r2SCAN predicts that Zn2Rb2F7 (Cmmm, orthorhombic) has a mean Bader charge (Rb) of 0.92 e, a mean Bader charge (Zn) of 1.62 e and a mean Bader charge (F) of -0.73 e.

r2SCAN gives MgPd8Zn2 (C2/m) a mean Bader charge (Mg) of 1.61 e, a mean Bader charge (Pd) of -0.34 e and a mean Bader charge (Zn) of 0.54 e.

r²SCAN+rVV10 gives AgSe4 (P21/c) a mean Bader charge (Ag) of 0.39 e and a mean Bader charge (Se) of -0.10 e.

r2SCAN gives ZnNiGe (P4/nmm, tetragonal) a mean Bader charge (Ni) of -0.22 e, a mean Bader charge (Zn) of 0.37 e and a mean Bader charge (Ge) of -0.15 e.

r2SCAN predicts that PtNiFe (Amm2, orthorhombic) has a mean Bader charge (Fe) of 0.73 e, a mean Bader charge (Ni) of 0.10 e and a mean Bader charge (Pt) of -0.83 e.

r2SCAN predicts that UAg2Tl2S4 (C2/m, monoclinic) has a mean Bader charge (Tl) of 0.62 e, a mean Bader charge (Ag) of 0.36 e, a mean Bader charge (U) of 2.09 e and a mean Bader charge (S) of -1.01 e.

r²SCAN+U predicts that CaFe2(PO4)2(OH) (Pbam) has a mean Bader charge (Ca) of 1.67 e, a mean Bader charge (Fe) of 1.77 e, a mean Bader charge (H) of 0.63 e, a mean Bader charge (P) of 3.87 e and a mean Bader charge (O) of -1.51 e.

r2SCAN predicts that Zn5TaZr4 (P4/mmm, tetragonal) has a mean Bader charge (Zr) of 1.13 e, a mean Bader charge (Ta) of 0.48 e and a mean Bader charge (Zn) of -1.00 e.

r2SCAN predicts that Zn4RhNi3 (Pmmm, orthorhombic) has a mean Bader charge (Ni) of -0.20 e, a mean Bader charge (Rh) of -0.60 e and a mean Bader charge (Zn) of 0.30 e.

r2SCAN gives strontium magnesium tungstate (I4/m, tetragonal) a mean Bader charge (Sr) of 1.64 e, a mean Bader charge (Mg) of 1.76 e, a mean Bader charge (W) of 3.13 e and a mean Bader charge (O) of -1.36 e.

r2SCAN gives SnY2CaO6 (R3, rhombohedral) a mean Bader charge (Ca) of 1.57 e, a mean Bader charge (Y) of 2.23 e, a mean Bader charge (Sn) of 2.51 e and a mean Bader charge (O) of -1.43 e.

r2SCAN predicts that CaMgAg2Sb2 (Pm) has a mean Bader charge (Ca) of 1.41 e, a mean Bader charge (Mg) of 1.61 e, a mean Bader charge (Ag) of -0.67 e and a mean Bader charge (Sb) of -0.84 e.

r²SCAN+U predicts that NpCdLi2F8 (I-4, tetragonal) has a mean Bader charge (Li) of 0.92 e, a mean Bader charge (Cd) of 1.55 e, a mean Bader charge (Np) of 2.87 e and a mean Bader charge (F) of -0.78 e.

r2SCAN gives NpYTl2O8 (Cmmm, orthorhombic) a mean Bader charge (Tl) of 1.68 e, a mean Bader charge (Y) of 2.27 e, a mean Bader charge (Np) of 2.94 e and a mean Bader charge (O) of -1.07 e.

r2SCAN gives Pt5Fe3 (Cmmm, orthorhombic) a mean Bader charge (Fe) of 0.88 e and a mean Bader charge (Pt) of -0.53 e.

r2SCAN predicts that Mg3Rh5P2 (P4/mbm) has a mean Bader charge (Mg) of 1.62 e, a mean Bader charge (Rh) of -0.89 e and a mean Bader charge (P) of -0.20 e.

r2SCAN predicts that Al12VMg16 (R3m, rhombohedral) has a mean Bader charge (Mg) of 1.39 e, a mean Bader charge (V) of -0.01 e and a mean Bader charge (Al) of -1.85 e.

r2SCAN gives MgPd4Zn2Sn (P4/mmm) a mean Bader charge (Mg) of 1.60 e, a mean Bader charge (Pd) of -0.77 e, a mean Bader charge (Zn) of 0.39 e and a mean Bader charge (Sn) of 0.68 e.

r2SCAN gives La6Ge3S14 (P3, trigonal) a mean Bader charge (La) of 1.96 e, a mean Bader charge (Ge) of 1.23 e and a mean Bader charge (S) of -1.10 e.

r²SCAN+U+rVV10 gives MnTl3Br6 (P-1, triclinic) a mean Bader charge (Tl) of 0.77 e, a mean Bader charge (Mn) of 1.35 e and a mean Bader charge (Br) of -0.61 e.

r2SCAN predicts that wakefieldite (yttrium orthovanadate) has a mean Bader charge (Y) of 2.32 e, a mean Bader charge (V) of 2.27 e and a mean Bader charge (O) of -1.15 e.

r²SCAN+rVV10 predicts that C6H4I2N2O2 (P2_1/c, monoclinic) has a mean Bader charge (C) of 0.06 e, a mean Bader charge (H) of 0.26 e, a mean Bader charge (O) of -0.48 e, a mean Bader charge (N) of -0.42 e and a mean Bader charge (I) of 0.19 e.

r2SCAN gives Ca3Pd2In9 (Immm) a mean Bader charge (Ca) of 1.37 e, a mean Bader charge (Pd) of -0.81 e and a mean Bader charge (In) of -0.28 e.

r2SCAN predicts that YbBO3 (R-3c) has a mean Bader charge (Yb) of 2.25 e, a mean Bader charge (B) of 2.42 e and a mean Bader charge (O) of -1.55 e.